Q: What does GFN1-xTB (tight binding) give for bulk Janus 3R-MoSSe (+1.5% biaxial strain in the (0001) plane, other dimensions held) (remark: doubtful: it relaxed to a cell whose proportions differ from the given one's by over 8%)?
A: The strain energy per atom is 4.519 meV per atom and the half-trace of the in-plane stress tensor (compression negative) is 2.479 GPa.

Q: What does r²SCAN give for Cd5Se3Te2 (R3m) (+1.5% uniaxial strain along [0001])?
A: The strain energy per atom is 1.237 meV per atom and the uniaxial stress (tension positive) is 0.850 GPa.

Q: What does rVV10 give for orthorhombic ZrSe5 (Cmcm) (-2.4% uniaxial strain along [001], other dimensions held)?
A: The strain energy per atom is 3.742 meV per atom and the uniaxial stress (tension positive) is -1.891 GPa.

Task: estimate the rVV10 result for monoclinic PbBrI (P2_1/m) (-1% biaxial strain in the (100) plane).
Answer: strain energy per atom 0.654 meV per atom and half-trace of the in-plane stress tensor (compression negative) -0.264 GPa

Task: estimate the r²SCAN result for AlBAs2 (P-4m2) (-0.75% biaxial strain in the (001) plane).
Answer: strain energy per atom 1.182 meV per atom and half-trace of the in-plane stress tensor (compression negative) -1.420 GPa

Task: estimate the vdW-DF3-opt1 result for hexagonal CoVGe (P6_3/mmc) (-2.4% biaxial strain in the (0001) plane).
Answer: strain energy per atom 19.69 meV per atom and half-trace of the in-plane stress tensor (compression negative) -10.81 GPa

Task: estimate the CHGNet 0.3.0+D3(BJ) (machine-learned potential) result for MgGeO3 ilmenite (-3% uniaxial strain along [0001], other dimensions held).
Answer: strain energy per atom 5.645 meV per atom and uniaxial stress (tension positive) -6.596 GPa

Q: What does r2SCAN+rVV10+SOC give for rhombohedral In2LaRbCl6 (R3) (-0.8% biaxial strain in the (10-10) plane)?
A: The strain energy per atom is 0.086 meV per atom and the half-trace of the in-plane stress tensor (compression negative) is -0.049 GPa.

Task: estimate the PET-MAD-S 1.6 (machine-learned potential) result for orthorhombic PdPt5 (Cmmm) (+4.5% shear strain between [001] and [100]).
Answer: strain energy per atom 3.857 meV per atom and shearing stress (τ) 2.070 GPa

Q: What does PET-MAD-S 1.6 (machine-learned potential) give for rhombohedral Zn4HgSTe4 (R3m) (+0.5% uniaxial strain along [1-100])?
A: The strain energy per atom is 0.146 meV per atom and the uniaxial stress (tension positive) is 0.318 GPa.

Task: estimate the r2SCAN+SOC result for rhombohedral Sb3Se2 (R-3m) (-3.6% biaxial strain in the (0001) plane) (remark: doubtful).
Answer: strain energy per atom 15.60 meV per atom

Task: estimate the SevenNet-0 (machine-learned potential) result for orthorhombic HfCdCu2Se2Te2 (Fmm2) (+1% biaxial strain in the (001) plane, other dimensions held).
Answer: strain energy per atom 1.562 meV per atom and half-trace of the in-plane stress tensor (compression negative) 0.875 GPa